{"compound": "(101)-oriented alpha-cristobalite SiO2 with 4.9 Q3 Si-OH surface sites per nm²", "system": "band of the Si-O stretch of OH bonded to Si (mixed with the bend of OH bonded to Si; motion of the slab's own bonds; the lower in wavenumber of 2 such; 2 modes per cell) at the reacting site before the step B-O-H* + HfCl4 → B-O-HfCl3* + HCl (earlier: BCl3 binds at O-H and loses Cl as HCl, then H2O replaces the grafted group's Cl with OH, releasing HCl (twice)), 1.6 nm² cell", "method": "rev-vdW-DF2", "remark": "not checked against measurements", "integrated IR absorption intensity per cell, polarised along the surface normal [km/mol]": 100}